## Hf2CoNi6, (001) film, about 12 Å thick (on the ordered crystal's own axes), with Pt for the outermost Ni
r2SCAN results
N(E) within ~0.2 eV of E$_{F}$: 0.781 states/eV per atom
spin polarisation in the vicinity of the Fermi level: -29.53 %
highest spin moment of any atom: 1.520 μ_B

## ordered Ga$_{0.4}$Al$_{0.6}$P$_{0.2}$Sb$_{0.4}$As$_{0.4}$ (C2, #5)
PBEsol results
remark: doubtful: it relaxed to a cell whose proportions differ from the given one's by over 8%
ΔE$_{f}$: -0.26 eV per atom

## (010) Pt$_{3}$Cu$_{7}$ surface (C2/m, #12), 3.7 Å thick layer
PBEsol results
calculated E$_{g}$: 0.00 eV

## BaCu$_{2}$GaS$_{4}$ (I$\bar{4}$2m, #121)
PET-OMAD-S (machine-learned potential) results
softest optical mode frequency at q = 0 (negative if unstable): 58.18 cm^-1